crystal & case & functional & lattice constant c [Å] & density [g/cm³] & mean distance to the nearest neighbour [Å] & shortest distance from Ga to its first shell of neighbours [Å] & longest distance from Ga to its first shell of neighbours [Å] & measured \\
\hline
D022-TiGa3 & under biaxial strain of +0.8% in the (100) plane & GGA-PBEsol & 8.741 & 6.953 & 2.650 & 2.650 & 2.888 & unstrained TiGa3 (D022, I4/mmm): a = 3.789, c = 8.734 Å \\